Calculated properties

crystal & symmetry & theory & density [g/cm³] & energy above the lowest-energy combination of other phases [meV atom⁻¹] & atomization energy per atom [eV per atom] & Fermi-level density of states [per eV per atom] \\
\hline
hexagonal TiOs3SiB & P-62m, hexagonal & DFT-r2SCAN & 14.53 & 74 & 7.15 & 0.38 \\